Zr4GaC in P4/mcc | MACE-MPA-0 (machine-learned potential) | shear modulus (Hill average) 38.51 GPa | Young's modulus (Hill average) 103.7 GPa | elastic constant C11 170.9 GPa | elastic constant C12 100.6 GPa | elastic constant C13 73.53 GPa | elastic constant C33 179.1 GPa
Mg3Cd3SSe5 in Cm | SevenNet-0 (machine-learned potential) | shear modulus (Hill average) 15.81 GPa | Young's modulus (Hill average) 42.51 GPa | highest zone-centre vibration of the computed cell 302.8 cm⁻¹ | energy of mixing from Cd6SSe5 and Mg6SSe5 in the P31m structure 4.299 meV/atom | Poisson's ratio (Hill average) 0.344 | longitudinal speed of sound in a polycrystal 3.998 km/s